Calculated properties

formula	symmetry	system	functional	result
SnSiGeC	R3m, rhombohedral	-	PW91	D(E_F) 0.040 states/eV per atom
VC (vanadium monocarbide)	P63/mmc, hexagonal	started as NiAs type	WC	D(E_F) 0.757 states/eV per atom; average electron speed at the Fermi level 2.803 10⁵ m/s